HSE06 with spin–orbit coupling run on In7AlSb8 in F-43m, conduction-band electrons finished: maximum power factor divided by relaxation time at room temperature = 0.62 ×10¹⁰ W/(m K² s), maximum power factor divided by relaxation time at 600 K = 7.1 ×10¹⁰ W/(m K² s), maximum power factor divided by relaxation time at 900 K = 23 ×10¹⁰ W/(m K² s)